Mg2B (space group P-3m1), Al substituting for B, 1 in 18 by v2-sregTM → density of states within about 0.4 eV of the Fermi level 0.320 states/eV per atom